compound & symmetry & theory & remark & volume per atom [A^3/atom] \\
\hline
barium scandium gold telluride BaScAuTe$_3$ & Cmcm & r²SCAN0 & - & 30.4 \\
strontium yttrium oxide SrYO & C2/m & DFT (r2SCAN) & - & 33.0 \\
potassium gold silver oxide K$_2$AuAgO$_4$ & Amm2 & DFT (r2SCAN) & - & 18.9 \\
Ca-Au-Zn-Ga compound CaAuZn$_2$Ga & Fmm2 & PET-MAD-S 1.6 (machine-learned potential) & - & 19.5 \\
La3MnInS7 & P6_3 & hybrid DFT (HSE06) & not the ground state & 23.9 \\
tantalum phosphide TaP & I4$_1$md & PET-OMAD-S (machine-learned potential) & - & 15.5 \\
titanium zirconium oxide Ti$_3$ZrO & Pm$\bar{3}$m & MACE-MPA-0 (machine-learned potential) & - & 15.3 \\
Sn3Si3N8 & Imm2 & DFT (PBEsol) & - & 10.7 \\